Computed values

With r2SCAN+U and HSE06, we obtain for AgC₂FeO₆ (R3̄, No. 148) a total (electronic + ionic) dielectric constant of 10.2. With DFT (r2SCAN), we obtain for F₅InMg (C2/c, No. 15) a Fröhlich coupling constant α_h of 12 and a Fröhlich coupling constant α_e of 4.3.